We ran HSE06 on r2SCAN geometries on an H atom (neighbours Zn at 2.21 Å (which has 4 O); nearest O at 2.52 and 2.57 Å; H at 0.767 Å) at an O vacancy holding two H (charge +1; as H2; the missing O was bonded to 1 In, 1 Ga and 1 Zn; nearest metals In at 2.1 Å, Zn at 2.4 Å, Zn at 2.9 Å, Ga at 3.0 Å and Ga at 3.2 Å) in amorphous InGaZnO4 (cooled at 3 K/ps) (remark: not checked against measurements; a learned potential made the glass; it may ionize in a larger cell; this form is never the stable one in HSE06) and found that its isotropic ¹H hyperfine coupling is 114 MHz, its principal ¹H hyperfine value (smallest in size) is 112 MHz, its principal ¹H hyperfine value (middle in size) is 112 MHz and its principal ¹H hyperfine value (largest in size) is 117 MHz.
When wurtzite GaN with Lu on 33.3% of the cation sites (stress-free, one quasi-random Ga32Lu16N48 cell) is calculated with hybrid DFT (HSE06) (remark: not checked against measurements), the static permittivity perpendicular to c (at fixed strain) is 10.16 and the static permittivity along c (at fixed strain) is 12.75.